Task: estimate the harmonic transition-state theory on optB88-vdW//rev-vdW-DF2 result for the reaction HfHCp(NH)Cl* → HfHCp(NH)* + Cl* on Hf/N-terminated HfN(100) (remark: the same calculation in rev-vdW-DF2 missed its lab check on barriers).
Answer: log10(k_1/s⁻¹), forward step, T = 200 °C 10.0, log10(k_1/s⁻¹), forward step, T = 300 °C 10.4, log10(k_1/s⁻¹), forward step, T = 400 °C 10.7 and log10 of the backward rate constant in site⁻¹ s⁻¹ at 300 °C and unit coverages 9.5

Q: What does harmonic transition-state theory on optB88-vdW//rev-vdW-DF2 give for the reaction Si3H8* → SiH3SiH2* + SiH3* on Si-terminated Mo3Si(110) precovered with 3.7 PF3 per nm² (1.35 nm² cell) (remark: the same calculation in rev-vdW-DF2 missed its lab check on clean surfaces' barriers; the layer rearranges into a higher form than its reference, and a lower one may exist)?
A: The log10(k_1/s⁻¹), forward step, T = 200 °C is 0.6, the log10(k_1/s⁻¹), forward step, T = 300 °C is 2.7, the log10(k_1/s⁻¹), forward step, T = 400 °C is 4.2, the log10 of the backward rate constant in site⁻¹ s⁻¹ at 300 °C and unit coverages is -0.7 and the log10 of the reactive sticking probability at 300 °C, assuming no blocking by the layer is -5.9.

Q: What does harmonic transition-state theory on RPBE//rev-vdW-DF2 give for the elementary step Co(CO)* → Co* + CO* on the Si-terminated CoSi2(111) slab (remark: the barrier may be too low, as DFT didn't follow the whole path)?
A: The log10(k_1/s⁻¹), forward step, T = 200 °C is -4.5, the log10(k_1/s⁻¹), forward step, T = 300 °C is -1.6, the log10(k_1/s⁻¹), forward step, T = 400 °C is 0.5 and the log10 of the backward rate constant in site⁻¹ s⁻¹ at 300 °C and unit coverages is 3.5.

Task: estimate the harmonic transition-state theory on optB88-vdW//rev-vdW-DF2 result for the reaction NiCp2* → Ni(cyclo[CCHCHCHCH])(Cp)* + H* on Al-terminated Ni2Al3(10-11) (remark: the same calculation in rev-vdW-DF2 missed its lab check on barriers).
Answer: log10(k_1/s⁻¹), forward step, T = 200 °C 0.6, log10(k_1/s⁻¹), forward step, T = 300 °C 2.8, log10(k_1/s⁻¹), forward step, T = 400 °C 4.4, log10 of the backward rate constant in site⁻¹ s⁻¹ at 300 °C and unit coverages -20.0 and log10 of the reactive sticking probability at 300 °C 0.0